Computed values

(100) NbAs surface (space group I4₁md, tetragonal), film thickness 3.4 Å; PET-OMat-S (machine-learned potential) (remark: doubtful: the cells may differ in a second way, such as a distortion that only some of them made, so their differences needn't come from the stated change); γ_surf 1.7 J m-2
pyrite-type PtSb2 (space group Pa-3), (111) surface, 3.7 Å film; DFT-PBE (remark: doubtful: it includes the strain energy of another functional's geometry); γ_surf 0.5 J m-2